First-principles data

At the DFT (r2SCAN) level, Ta2NiP (space group Amm2) shows an imaginary part of the interband dielectric function at 0.5 eV of 45, an imaginary part of the interband dielectric function at 0.75 eV of 35, an imaginary part of the interband dielectric function at 1 eV of 25, an imaginary part of the interband dielectric function at 1.25 eV of 25, an imaginary part of the interband dielectric function at 1.5 eV of 28 and an imaginary part of the interband dielectric function at 2 eV of 26.
According to DFT (r2SCAN), MnPd₅Ga (space group P4/mmm) has an average QTAIM charge of Mn of 0.98 e, an average QTAIM charge of Pd of -0.33 e and an average QTAIM charge of Ga of 0.67 e.
At the DFT (r2SCAN) level, Ba₂Pu₂O₇ (space group Imma) shows a magnetization M of 0.0 μ_B/atom.
According to DFT (r2SCAN), Sr2Au3Zn4Bi (space group P-4m2) has an imaginary part of the interband dielectric function at 3 eV of 8.1 and an imaginary part of the interband dielectric function at 5 eV of 5.5.
At the DFT (r2SCAN) level, YCd₂ (space group P6/mmm) (remark: metallic, and in good metals electrons carry most of the heat) shows an electronic thermal conductivity at room temperature from the Wiedemann–Franz law (PBEsol) of 29 W m-1 K-1, a Pugh's ratio B/G of 1.68, a P-wave velocity V_P of 3.95 km/s, a transverse sound velocity of 2.27 km/s, a mean sound velocity v_m of 2.53 km/s, a Debye temperature θ_D of 260 K and a minimum lattice thermal conductivity of 0.56 W m-1 K-1.
At the r2SCAN+U level, SrCaCuO₃ (space group C2/m) shows a Cu–O nearest-neighbor distance of 1.92 Å, a Ca–O nearest-neighbor distance of 2.37 Å and a Sr–O nearest-neighbor distance of 2.44 Å.
At the DFT (r2SCAN) level, CaIr₂GaGe (space group P4/nmm) shows an imaginary part of the interband dielectric function at 3 eV of 12 and an imaginary part of the interband dielectric function at 5 eV of 5.3.
At the DFT (r2SCAN) level, Mn₂Co₂RhPtAl₂ (space group P-4m2) shows a V/N of 13 A^3/atom.